Simulation summary

CoPdSi₂ (P2₁) was studied in r2SCAN meta-GGA, where its average distance from the Pd site to its 13 nearest neighbors equals 2.657 Å.